Within RPBE//rev-vdW-DF2, the surface reaction CH2NC* + O* ⟶ CHNC* + OH* on the Ni(111) slab is found to have an activation barrier from reactants adsorbed at infinite separation of 1.88 eV.
Gd-doped tetragonal (P42/nmc) ZrO2 with Gd on 12.5% of cation sites and compensating vacancies on 3.12% of O sites (fully relaxed, single Zr28Gd4O62 SQS) was studied in r2SCAN (remark: not checked against measurements), where its smallest pseudocubic lattice constant equals 5.152 Å, its second-longest pseudocubic lattice parameter equals 5.154 Å and its longest cell edge in the pseudocubic setting equals 5.185 Å.
Within r²SCAN+rVV10//rev-vdW-DF2, the reaction H2O* + I* → HI* + OH* on Si-terminated hexagonal MoSi2(10-11) (remark: not checked against measurements; the surface itself rearranges) is found to have a reaction energy E_rxn, non-interacting separate adsorbates of 0.57 eV.
the gas-phase ligand exchange TiF4 + SiH2Cl2 → TiHF3 + SiHCl2F was studied in transition-state theory with Eckart tunneling on PBE0-D3(BJ)//ωB97X-D3(BJ) (remark: not checked against measurements), where its base-10 logarithm of the limiting high-pressure rate constant k_∞ in cm³ molecule⁻¹ s⁻¹ at 100 °C equals -27.6, its base-10 logarithm of the limiting high-pressure rate constant k_∞ in cm³ molecule⁻¹ s⁻¹ at 200 °C equals -24.9, its base-10 logarithm of the limiting high-pressure rate constant k_∞ in cm³ molecule⁻¹ s⁻¹ at 300 °C equals -23.0 and its base-10 logarithm of the limiting high-pressure rate constant k_∞ in cm³ molecule⁻¹ s⁻¹ at 400 °C equals -21.7.
Within r²SCAN+rVV10, a regular As-As bond near the Al2O3/As-terminated In0.5Ga0.5As(001) interface (1.2 Å into the In0.5Ga0.5As from interface 1, the upper As-terminated (001) face of In0.5Ga0.5As against Al2O3, total charge 0, reaction: among the atoms of As-As + H2O, a step that breaks As-Al and O-H and forms As-H) (remark: one path at one site in one model; a more direct path may be much lower; not checked against measurements) is found to have an activation energy of the forward reaction of 0.44 eV and an E_a,rev of 1.00 eV.
Within r2SCAN, an In atom (bonded to 6 O at 2.15 to 2.31 Å) in indium zinc oxide (amorphous, 1 In per 1 Zn) (quenched sample no. 4, free of defects) (remark: such values missed their lab check, which had only other elements; a learned potential made the glass) is found to have a ¹¹⁵In quadrupolar coupling constant C_Q of 104 MHz and an electric-field-gradient (EFG) asymmetry η of 0.04.
Within scalar-relativistic Hartree-Fock, an isolated Sn⁰–Xe⁰ atom pair (lowest-energy state found, with respect to the isolated atoms) (remark: not checked against measurements) is found to have a pair interaction energy at an interatomic distance of 0.35 Å of 9763.5 eV, a pair interaction energy at an interatomic distance of 0.4 Å of 6850.8 eV, a pair interaction energy at an interatomic distance of 0.45 Å of 4961.6 eV, a pair interaction energy at an interatomic distance of 0.5 Å of 3676.1 eV, a pair interaction energy at an interatomic distance of 0.6 Å of 2080.8 eV and a pair interaction energy at an interatomic distance of 0.7 Å of 1237.7 eV.
Within r²SCAN ΔSCF on r²SCAN+rVV10 geometries, an N atom (in C6H18HfN3; bonded to 2 C and Hf; accepting an H bond from O; one of 3 alike) of the adsorbed product of the step O-H* + Hf(NMe2)4 → O-Hf(NMe2)3* + HNMe2 on hydroxylated h-La2O3(0001) with 10.0 OH nm⁻² (coverage 0.83 × 10¹⁴ cm⁻²) (remark: its lab check passed, but had no case like this; one of several forms of this termination; the surface is metastable, as it has a lower form; the product may have lower forms; a little less sure, as it converged slowly) is found to have a N 1s core-level binding energy (CLBE, from the surface's pre-adsorption vacuum level, aligned to one measured peak) of 400.97 eV.
Within PBEsol + Boltzmann transport, YNi2Si2 in I4/mmm (remark: the same calculation in r2SCAN missed its lab check) is found to have a ρ_a(295 K), phonon-limited of 20.6 uOhm cm, a ρ_ph along the c axis at 295 K of 11.5 uOhm cm and an orientationally averaged phonon-limited resistivity at 295 K of 16.3 uOhm cm.
Within r2SCAN, an unsupported Ø 0.61 nm nanowire with [100] axial orientation, made of Cu in Fm-3m (9 atoms per unit cell) (remark: not checked against measurements) is found to have an energy per atom relative to the bulk crystal at 0 K of 0.949 eV per atom and an energy relative to bulk, normalised to the nominal surface area (T = 0 K) of 2.01 J m-2.
Within rev-vdW-DF2, the band of the C-H stretch of CH bonded to two C and Ru (the higher in wavenumber of 2 such; 3 modes per cell) at the reacting site after the step aniline → NHPh* + H* (aniline dissociates at a bond to H) on bare Ru(0001) (1.0 nm² cell) (remark: the product may have lower forms) is found to have an avg. bond length (stretching bonds) of 1.095 Å.
An H atom (of a hydroxyl; nearest O at 0.967 and 2.48 Å; its O has Zn at 1.91 Å (which has 5 O), Ga at 2.02 Å (5 O)) at interstitial H (charge -1; as a hydroxyl; nearest metals Zn at 2.3 Å, Ga at 2.4 Å, Zn at 2.9 Å, In at 2.9 Å and Ga at 3.0 Å) in amorphous mixed oxide of indium, gallium and zinc in the atomic proportions 1:2:1 was studied in r2SCAN (remark: such values missed their lab check, which had only other elements; a learned potential made the glass; metals trap two of the electrons, and in HSE06 such forms are almost never as stable as charge +1; includes a lasting rearrangement of the glass), where its ²H quadrupolar coupling constant (C_Q) equals 0.302 MHz and its electric-field-gradient (EFG) asymmetry η equals 0.06.